Simulation summary

Task: estimate the vdW-DF-cx result for neutral interstitial strontium in Ag2 Al7 Ca1 Sr2 (space group #12) (36 atoms/cell).
Answer: N(E) within ~0.4 eV of EF 0.396 states/eV per atom

Q: What does r²SCAN+D3(BJ)-ATM give for the (100) surface of RbNa2SbO4 (space group I-42m) (11.9 Å film)?
A: The calculated direct gap Eg,dir is 3.084 eV.

Q: What does AM05 give for substitutional silver on the zinc site in La1 Pt2 Zn2 (space group #10) (1 of 12 replaced)?
A: The N(E) within ~0.4 eV of EF is 0.471 states/eV per atom.

Q: What does HSE06 give for substitutional phosphorus on the oxygen site (site 2 of 2) in B2 K3 O6 Y1 (space group #58) (1 of 24 replaced) (remark: doubtful)?
A: The calculated width of the largest electronic gap close to EF is 2.267 eV.